Computed values

| compound | space group | system | theory | remark | result |
|---|---|---|---|---|---|
| TiTa2Mo5 | I4/mmm | - | PBEsol+SOC | - | mean density of states in a window of roughly ±0.2 eV centred on EF 0.769 states/eV per atom |
| Mn3CuAl4 | Pmmm | - | r2SCAN+SOC | - | mean density of states in a window of roughly ±0.2 eV centred on EF 0.571 states/eV per atom; largest on-site spin moment 2.924 Bohr magnetons; maximum on-site orbital magnetic moment (absolute value) 0.018 Bohr magnetons |
| yttrium palladium antimonide YPd6Sb | P4/mmm | uniaxial [001] strain of +2.4% | OFR2 | - | mean density of states in a window of roughly ±0.2 eV centred on EF 0.424 states/eV per atom |
| TaSnSSe3 | P3m1 | - | r2SCAN+SOC | - | mean density of states in a window of roughly ±0.2 eV centred on EF 0.366 states/eV per atom |
| Ti2AlO | P63/mmc | - | HISS | - | mean density of states in a window of roughly ±0.2 eV centred on EF 0.447 states/eV per atom |
| platinum palladium phosphide PtPd3P | C2/m | (001) biaxial strain, ε = +1% | r2SCAN | - | mean density of states in a window of roughly ±0.2 eV centred on EF 0.410 states/eV per atom; total energy per atom referenced to zero strain 3.180 meV/atom; average in-plane stress (σxx + σyy)/2 (tensile > 0) 3.238 GPa |
| EuCoZn3 | Pm-3m | at 15 GPa | PBEsol | - | mean density of states in a window of roughly ±0.2 eV centred on EF 0.875 states/eV per atom; spin polarization ratio near the Fermi energy 57.17 %; largest on-site spin moment 6.521 Bohr magnetons |
| intermetallic RhPt8 | I4/mmm | uniaxial [001] strain of +0.75% | PBEsol | - | mean density of states in a window of roughly ±0.2 eV centred on EF 1.843 states/eV per atom; total energy per atom referenced to zero strain 0.509 meV/atom; longitudinal stress in uniaxial tension (+) or compression (−) 1.341 GPa |
| Ta5Co4Mo | P4/mmm | - | HISS | - | mean density of states in a window of roughly ±0.2 eV centred on EF 0.628 states/eV per atom |
| zirconium tungsten ruthenium silicide Zr2WRu3Si3 | Amm2 | (001) biaxial strain, ε = -3% | SG4 | - | mean density of states in a window of roughly ±0.2 eV centred on EF 0.528 states/eV per atom; total energy per atom referenced to zero strain 34.97 meV/atom; average in-plane stress (σxx + σyy)/2 (tensile > 0) -13.10 GPa |
| intermetallic Y3Pd2In3 | P-62m | (0001) biaxial strain, ε = -2.4% | rMS-RPBEl | doubtful | mean density of states in a window of roughly ±0.2 eV centred on EF 0.698 states/eV per atom; total energy per atom referenced to zero strain 8.147 meV/atom |
| MnCo7 | Fm-3m | +1% biaxial strain in the (110) plane | PBEsol | - | mean density of states in a window of roughly ±0.2 eV centred on EF 1.370 states/eV per atom; largest on-site spin moment 2.298 Bohr magnetons; total energy per atom referenced to zero strain 2.246 meV/atom |
| A7 P | - | - | HSE06+D3(BJ) | - | mean density of states in a window of roughly ±0.2 eV centred on EF 0.112 states/eV per atom |
| Ge3S4Te2 | P3m1 | - | PBEsol+D3(BJ) | - | mean density of states in a window of roughly ±0.2 eV centred on EF 0.482 states/eV per atom |
| intermetallic Mo2IrCo5 | Amm2 | shear strain of +2.25% between the [010] and [100] directions | MS-PBEl | - | mean density of states in a window of roughly ±0.2 eV centred on EF 0.587 states/eV per atom; spin polarization ratio near the Fermi energy 19.74 %; largest on-site spin moment 1.073 Bohr magnetons; total energy per atom referenced to zero strain 2.126 meV/atom; shear stress 2.566 GPa |
| sodium barium cadmium antimonide NaBaCdSb | P4/nmm | - | HSE06 | doubtful | mean density of states in a window of roughly ±0.2 eV centred on EF 0.338 states/eV per atom |
| ordered Zr3Hg0.5Zn0.5 | Pm-3 | - | r2SCAN | - | mean density of states in a window of roughly ±0.2 eV centred on EF 0.861 states/eV per atom |
| Co8NiAg | P3m1 | - | OFR2 | - | mean density of states in a window of roughly ±0.2 eV centred on EF 0.731 states/eV per atom; spin polarization ratio near the Fermi energy -59.45 %; largest on-site spin moment 1.738 Bohr magnetons |
| GaAlZnCoSc4 | R3m | - | r2SCAN | - | mean density of states in a window of roughly ±0.2 eV centred on EF 0.432 states/eV per atom; spin polarization ratio near the Fermi energy 4.09 %; largest on-site spin moment 1.678 Bohr magnetons |
| Ca3IrO6 | Fm-3m | - | TPSS | - | mean density of states in a window of roughly ±0.2 eV centred on EF 0.362 states/eV per atom; spin polarization ratio near the Fermi energy 13.68 %; largest on-site spin moment 1.284 Bohr magnetons |
| intermetallic Hf2Co3Ga | R-3m | - | PBEsol | - | mean density of states in a window of roughly ±0.2 eV centred on EF 0.858 states/eV per atom |
| intermetallic WNb6 | I4/mmm | - | TM | doubtful | mean density of states in a window of roughly ±0.2 eV centred on EF 1.312 states/eV per atom |
| hafnium zirconium tantalum sulfide HfZrTaS6 | P3m1 | at a pressure of 2 GPa | r2SCAN+rVV10 | - | mean density of states in a window of roughly ±0.2 eV centred on EF 0.287 states/eV per atom |
| intermetallic Sc4PdPt2Ga | R-3m | uniaxial [0001] strain of +1.5% | HSE06 | - | mean density of states in a window of roughly ±0.2 eV centred on EF 0.469 states/eV per atom; total energy per atom referenced to zero strain 1.911 meV/atom; longitudinal stress in uniaxial tension (+) or compression (−) 2.150 GPa |
| iron nickel zinc phosphide Fe2NiZnP | P4/mmm | - | SOGGA | not the ground state | mean density of states in a window of roughly ±0.2 eV centred on EF 0.811 states/eV per atom; spin polarization ratio near the Fermi energy -51.23 %; GH 33.08 GPa; Hill Young's modulus EH 91.54 GPa; single-crystal elastic constant C11 335.6 GPa; single-crystal elastic constant C12 14.67 GPa |
| Nb2TaTi3GeSi2 | Amm2 | - | HSE06 | - | mean density of states in a window of roughly ±0.2 eV centred on EF 0.450 states/eV per atom |
| intermetallic Mo4Nb | I4/m | at the lattice parameters of Mo4Cr | r2SCAN | - | mean density of states in a window of roughly ±0.2 eV centred on EF 0.474 states/eV per atom |
| Ta | Fm-3m | - | AM05 | - | mean density of states in a window of roughly ±0.2 eV centred on EF 1.234 states/eV per atom; average Fermi velocity 5.546 10⁵ m/s |
| TaPt2Pd | Pmmn | +0.8% biaxial strain in the (001) plane | vdW-DF-C09 | - | mean density of states in a window of roughly ±0.2 eV centred on EF 0.445 states/eV per atom |
| SmSF | P4/nmm | at a pressure of 8 GPa | r2SCAN+SOC | - | mean density of states in a window of roughly ±0.2 eV centred on EF 0.843 states/eV per atom; largest on-site spin moment 4.922 Bohr magnetons; maximum on-site orbital magnetic moment (absolute value) 0.470 Bohr magnetons |
| rock-salt ZnTe | Fm-3m | - | PBEsol | - | mean density of states in a window of roughly ±0.2 eV centred on EF 0.513 states/eV per atom; average Fermi velocity 6.739 10⁵ m/s |
| intermetallic Nb3Fe2Cu | P4/mmm | at the lattice parameters of Hf3Fe2Cu | r2SCAN | - | mean density of states in a window of roughly ±0.2 eV centred on EF 0.979 states/eV per atom; spin polarization ratio near the Fermi energy 19.11 %; largest on-site spin moment 2.112 Bohr magnetons |